{"compound": "amorphous InGaZnO4 with a low mass density of 5.53 g cm⁻³", "system": "O atom (of a hydroxyl; neighbours Ga at 1.91 Å (which has 4 O), In at 2.08 Å (5 O); H at 0.989 Å; 0.99 Å from the defect) at interstitial H (charge +1; as a hydroxyl; nearest metals Ga at 2.4 Å, Ga at 2.5 Å, In at 2.7 Å, Ga at 2.8 Å and In at 3.5 Å)", "method": "r2SCAN with half a core hole", "remark": "such values missed their lab check; a learned potential made the glass", "O K-edge NEXAFS onset shift referenced to the same atom without the defect [eV]": 1.38, "centre-of-gravity shift of the O K-edge absorption spectrum with respect to the same atom in the defect-free cell [eV]": 1.33}
{"compound": "diamond cubic Si", "space_group": "Fd-3m", "system": "Sn on Si's site next to interstitial Cu, charge 0, spin 1/2, about C2v symmetry, nucleus: Si with 4 Si at 2.36 Å, 4.71 Å from the atom with the most spin, mean of 2 alike", "method": "DD-PBE0 on HSE06 geometries", "remark": "probably depends on the cell's size", "Voronoi spin population of the atom [electrons]": 0.005}
{"compound": "gas-phase dissociative ionization e⁻ + SnMe3(NSi2H6) → SnMe3⁺ + NSi2H6 + 2 e⁻", "method": "CCSD(T)//ωB97X-D3(BJ)", "remark": "not checked against measurements", "minimum energy thermochemically required for the reaction at 0 K [eV]": 10.27}
{"compound": "Al0.25Ga0.75N/GaN(0001) with the Al0.25Ga0.75N coherently strained to the substrate", "system": "N atom (bonded to 4 Ga at 1.92 to 1.97 Å; 3.2 Å from the defect's centre; 6.1 Å into the GaN from the interface at the N face (000-1) of GaN) at an N vacancy (charge -1; 6.2 Å into the GaN from the interface at the N face (000-1) of GaN) in a stack", "method": "PBEsol ΔSCF on HSE06 geometries", "remark": "atoms' shifts narrowly missed their lab check; one small model of the interface; the alloy is an ordered stand-in", "N 1s core-level shift relative to the same atom in the defect-free structure [eV]": -0.56, "N 1s core-level shift in the initial-state approximation, with respect to the same atom in the absence of the defect [eV]": -0.43, "N 1s ΔBE, final-state part (with defect minus without, same atom) [eV]": -0.13}
{"compound": "rutile titania", "system": "Pt-for-Ti substitution (Pt_Ti), total magnetization (μB): 0 for q = 0, 1 for q = -1", "method": "HSE06", "remark": "depends on the cell's size; such values missed their lab check", "energy released on relaxing charge state 0 from the equilibrium geometry of charge state -1 to its own [eV]": 0.82, "mean number of phonons emitted (Huang–Rhys factor) on relaxing in charge state 0 from the charge -1 geometry": 21, "ħΩ (charge 0, 0/-1 configuration coordinate) [meV]": 31, "ħΩ (charge -1, 0/-1 configuration coordinate) [meV]": 25}
{"compound": "amorphous gallium zinc oxide with an atomic Ga:Zn ratio of 1:2", "system": "O atom (bonded to 1 Ga and 2 Zn; 3.49 Å from the defect) at an O vacancy holding two H (charge 0; as two H on metals; the missing O was bonded to 1 Ga and 3 Zn; nearest metals Ga at 1.8 Å, Zn at 2.1 Å, Zn at 2.2 Å, Zn at 3.1 Å and Zn at 3.2 Å)", "method": "r2SCAN", "remark": "such values missed their lab check; a learned potential made the glass; includes a lasting rearrangement of the glass", "C_Q(¹⁷O) [MHz]": 4.03, "asymmetry ηQ of the quadrupole coupling tensor": 0.22}
{"compound": "Si vacancy near the interface of pseudomorphic Si0.5Ge0.5 on Si(001)", "system": "4.8 Å from interface 1 into the Si, bonded to 4 Si atoms", "method": "HSE06", "remark": "one site in one model; one charge is only metastable; this method missed its lab check", "energy of the +1/0 transition level relative to the valence-band edge of Si0.5Ge0.5 [eV]": -0.34, "trap depth below the Si0.5Ge0.5 conduction band edge, +1/0 transition [eV]": 1.07, "(+1/0) charge transition level above the Si VBM [eV]": 0.17, "trap level depth Ec − Et for the +1/0 transition, relative to Ec of silicon [eV]": 0.95}
{"compound": "polar Pca2₁ phase of ZrO2 with 3.12 cat.% Ge and 3.12 cat.% Sn", "system": "zero stress, single Zr30GeSnO64 SQS, single domain, axis 1 ∥ long axis, axis 3 ∥ P (fluorite reference)", "method": "r2SCAN", "remark": "not checked against measurements", "C44 [GPa]": 80, "C55 [GPa]": 65, "C66 [GPa]": 104}
{"compound": "copper dialuminide", "space_group": "#140", "system": "nickel atoms randomly occupying copper lattice sites, c = 6.2/100 per lattice site, or 19% relative to Cu sites only", "method": "PBEsol", "typical nearest-neighbour Ni–Ni separation [Å]": 4.22, "typical separation of Ni from its nearest Cu neighbour [Å]": 2.40, "typical separation of Ni from its nearest Al neighbour [Å]": 2.48, "typical nearest-neighbour Cu–Cu separation [Å]": 2.39, "typical separation of Cu from its nearest Al neighbour [Å]": 2.54, "typical nearest-neighbour Al–Al separation [Å]": 2.71}
{"compound": "alpha-cristobalite SiO2 (101) surface carrying 4.9 × 10¹⁴ single silanols/cm²", "system": "band of the Si-O stretch of OH bonded to Hf and Si (one mode per cell) at the reacting site before the step O-HfCl3* + iPrOH → O-HfCl2(OiPr)* + HCl (earlier: HfCl4 binds at O-H and loses Cl as HCl), 1.6 nm² per periodic cell", "method": "PBEsol", "remark": "not checked against measurements; less sure, as it couples to atoms that were held", "IR intensity per cell with the field normal to the surface [km/mol]": 40}
{"compound": "reaction Hf(N(CH3)2)4(NH)* → Hf(N(CH3)2)3(NH)* + N(CH3)2* on Hf/N-terminated HfN(100)", "method": "harmonic transition-state theory on RPBE//rev-vdW-DF2", "log10 k_fwd (s⁻¹) at 200 °C": 8.6, "log10 k_fwd (s⁻¹) at 300 °C": 9.4, "log10 k_fwd (s⁻¹) at 400 °C": 10.0, "log10 of the reverse reaction rate per site in s⁻¹ at unit coverages and 300 °C": -1.5}
{"compound": "SiH(CH2CH3)2(CH3) + Zn(C2H5)2 → SiH(CH2CH3)3 + Zn(C2H5)(CH3) (gas-phase ligand exchange)", "method": "transition-state theory with Eckart tunneling on ωB97M-V//ωB97X-D3(BJ)", "remark": "not checked against measurements", "common logarithm of the limiting high-pressure reaction probability per collision at 100 °C": -33.0, "common logarithm of the limiting high-pressure reaction probability per collision at 200 °C": -27.7, "common logarithm of the limiting high-pressure reaction probability per collision at 300 °C": -24.2, "common logarithm of the limiting high-pressure reaction probability per collision at 400 °C": -21.7}
{"compound": "amorphous In-Ga-Zn oxide (In:Ga:Zn = 3:1:2)", "system": "O atom (bonded to 3 In and 1 Ga; 3.06 Å from the defect) at an O vacancy holding one H (charge -1; as H on metal; the missing O was bonded to 1 In and 2 Zn; nearest metals Zn at 1.8 Å, Zn at 2.0 Å, In at 2.1 Å, In at 3.3 Å and Ga at 3.4 Å)", "method": "HSE06 on r2SCAN geometries", "remark": "such values missed their lab check; a learned potential made the glass; it may ionize in a larger cell; metals trap two of the electrons, and in HSE06 such forms are almost never as stable as charge +1", "C_Q(¹⁷O) [MHz]": 3.03}
{"compound": "single B atom inserted into amorphous WN", "system": "one cell, most favorable site, W–2.05/2.13/2.29/2.30/2.38/2.52 Å", "method": "r2SCAN", "remark": "a most stable site has a host atom moved to another place, and a lower one may have been missed; a learned potential made the glass", "AIM charge of B [e]": -0.98, "approximate volume change per added B atom [Å3]": 5.7, "largest single-atom displacement in the host matrix (species: N) [Å]": 2.39}
{"compound": "RuOF4* dissociation to RuOF3* + F* on B/Ru(0001) with 23.6 B atoms/nm²", "system": "slab cell with a surface area of 1.02 nm²", "method": "rev-vdW-DF2", "remark": "this method missed its lab check on clean surfaces' barriers; the layer has a lower arrangement that the search missed; the search may have missed a lower arrangement of the layer", "apparent activation energy relative to the gas-phase reactant [eV]": -4.43}
{"compound": "a free-standing (101) film of 6 cation layers cut from rutile (P42/mnm) GeO2", "system": "2×1 cell, with 2 × (O added as a peroxide) on each face per 46 Å² cell", "method": "r2SCAN+rVV10", "remark": "not checked against measurements", "cation interlayer relaxation Δd_1,2 vs. bulk (counted from the surface inward, top and bottom averaged) [%]": 1.9, "cation interlayer relaxation Δd_2,3 vs. bulk (counted from the surface inward, top and bottom averaged) [%]": 0.0, "cation interlayer relaxation Δd_3,4 vs. bulk (counted from the surface inward, top and bottom averaged) [%]": 0.0}
{"compound": "amorphous In-Ga-Zn-O (In:Ga:Zn = 2:1:3)", "system": "O atom (bonded to 1 In and 3 Zn; to 1 In and 2 Zn without the defect; 2.96 Å from the defect) at interstitial H (charge -1; as a hydroxyl; nearest metals Zn at 2.3 Å, Zn at 2.3 Å, Zn at 2.5 Å, Zn at 2.6 Å and Zn at 2.8 Å)", "method": "LAK on r2SCAN geometries", "remark": "such values missed their lab check; a learned potential made the glass; metals trap two of the electrons, and in HSE06 such forms are almost never as stable as charge +1; includes a lasting rearrangement of the glass", "C_Q(¹⁷O) [MHz]": 2.25}
{"compound": "zinc-blende GaAs", "space_group": "F-43m", "system": "interstitial Fe, charge +1, spin 3/2, about C3v symmetry, nucleus: As with 4 Ga at 2.47 to 2.49 Å and 1 Fe at 2.88 Å, 2.88 Å from the atom with the most spin, mean of 3 alike", "method": "PBEsol on HSE06 geometries", "eQV_zz/h at the ⁷⁵As nucleus [MHz]": 38.9, "Voronoi spin population of the atom [electrons]": 0.000}
{"compound": "AlI3 adsorbed on the I-precovered (4.9 nm⁻²), Al/Ir-terminated IrAl(110) surface", "system": "slab cell with a surface area of 1.02 nm²", "method": "rev-vdW-DF2", "net Bader charge of the adsorbate [e]": -0.07, "Δφ on adsorption [eV]": 0.54, "highest-frequency harmonic mode of the adsorbate [1/cm]": 333}
{"compound": "amorphous In-Ga oxide (In:Ga = 1:5)", "system": "O atom (bonded to 2 In and 2 Ga; 3.20 Å from the defect) at interstitial H (charge +1; as a hydroxyl; nearest metals Ga at 2.5 Å, Ga at 2.6 Å, In at 2.8 Å, Ga at 2.8 Å and Ga at 2.8 Å)", "method": "LAK on r2SCAN geometries", "remark": "such values missed their lab check; a learned potential made the glass; includes a lasting rearrangement of the glass", "C_Q(¹⁷O) [MHz]": 1.91}
{"compound": "the aqueous oxidation of the Si-H bond of SiH-H on an edge of a ten-atom cage cut from silicon and capped with H, as on a (100) face (a cluster model of silicon) by H2O2 with HCl", "system": "3 further explicit waters, etchant at 1 mol/L, its parts already together, one-step oxidation", "method": "LC-ωPBE-D3(BJ)/SMD//B3LYP-D4", "remark": "this method missed its lab check", "Δ‡G at 25 °C (greatest increase from the reactants or any preceding local minimum) [kJ mol⁻¹]": 160.8, "decadic logarithm of the Eyring–Polanyi rate per bond in s⁻¹ at 25 °C with the pre-formed etchant complex at 1 mol dm⁻³": -15.4}
{"compound": "single interstitial Ag atom in a-Al2O3", "system": "total charge +2, EF halfway between the band edges, sample mean over cells with the metal at each cell's lowest-energy site", "method": "r2SCAN", "remark": "not checked against measurements; a learned potential made the glass; the glass settled further in some cells", "E_sol (ref. bulk Ag) [eV]": 3.72, "formation energy with μ_Ag set to the energy of an isolated Ag atom [eV]": 0.84}
{"compound": "a 4-atom Mg cluster on bare GaN(10-10)", "system": "lowest form found, unreacted with the surface", "method": "PBEsol", "remark": "the same calculation in r2SCAN+rVV10 missed its lab check; the intact adatom is only metastable", "Eb = [n E_adatom/slab − E_cluster/slab − (n − 1) E_slab]/n [eV]": 0.07}
{"compound": "gaseous Al2(C7H17N2O)2(Me)4 in the saturated vapor over solid Al2(C7H17N2O)2(Me)4 (C7H17N2O has SMILES CN(C)CC([O-])CN(C)C)", "system": "ordered model of a disordered molecular crystal, space group P-1, Z = 1 (primitive cell), hypothetical packing from the In analogue", "method": "r2SCAN-D4//rev-vdW-DF2", "remark": "the same calculation in rev-vdW-DF2 missed its lab check on differences between like compounds; melting and decomposition are ignored; this method overstates metal-organics' vapor pressures, on average over tenfold", "mole fraction at the temperature giving a vapor pressure of 1 Torr": 1}